{"compound": "bixbyite In2O3", "space_group": "Ia-3", "system": "substitutional Ga impurity at the In site complexed with a substitutional Al impurity at the In site, charge +1, spin 1/2, on the In site with 6 O at a mean 2.18 Å and the In site with 6 O at a mean 2.19 Å, about C1 symmetry, nucleus: O with 4 In at 2.12 to 2.27 Å, 2.71 Å from the atom with the most spin", "method": "r2SCAN on HSE06 geometries", "quadrupolar coupling constant χ of oxygen-17 [MHz]": -1.32, "net spin within the atom's Voronoi cell [electrons]": 0.080}